DFT results

Crystal	Symmetry	Theory	Result
Na2UTi2Te6	C2/m	r2SCAN+rVV10	shortest Ti–Te distance 2.84 Å; shortest U–Te distance 3.04 Å; shortest Na–Te distance 3.15 Å
CdBe2Se3	Fdd2	r2SCAN	shear modulus 35.1 GPa; tensile modulus 89.7 GPa; ν 0.28; mass density 4.96 g/cm³; bulk modulus 67.3 GPa; universal anisotropy index (5G_V/G_R + K_V/K_R − 6) 0.51
NiMn5O4(BO3)2	Pmc21	HSE06	theoretical minimum direct band gap 1.67 eV
Ti2Pd3	Cmcm	r2SCAN	zz component of the Ti electric-field-gradient tensor in its principal axis system 1.02 ×10²¹ V/m²; EFG asymmetry parameter η at the Ti site 0.27; magnitude of the Ti quadrupole coupling constant 6.07 MHz; frequency of the uppermost Ti NQR line 1.29 MHz
Zr4Co7Ge6	Im-3m	r2SCAN	occupation n_4d per Zr atom 3.2; mean energy of the filled zirconium 4d states measured from the Fermi level -3.00 eV; occupation n_3d per Co atom 7.9; mean energy of the filled cobalt 3d states measured from the Fermi level -2.15 eV; occupation n_4s per Ge atom 1.4; mean energy of the filled germanium 4s states measured from the Fermi level -9.60 eV
ordered Mg2Sn0.5Ge0.5	P4/mmm	r2SCAN + SOC	valence-band spin splitting Δ_v 0.00 meV; valence-band spin-splitting coefficient α 0.00 eV Å; spin-orbit-induced spin splitting in the conduction band 0.00 meV; conduction band spin splitting parameter α_c 0.00 eV Å
Ta5NbMo6	Immm	r2SCAN	V/N 16.6 Å³ per atom
Sc3Se4	C2/m	r2SCAN	11 component of the elastic stiffness tensor in Voigt notation 99.1 GPa; 12 component of the elastic stiffness tensor in Voigt notation 37.7 GPa; 13 component of the elastic stiffness tensor in Voigt notation 31.5 GPa; 22 component of the elastic stiffness tensor in Voigt notation 126 GPa; 23 component of the elastic stiffness tensor in Voigt notation 23.3 GPa; 33 component of the elastic stiffness tensor in Voigt notation 123 GPa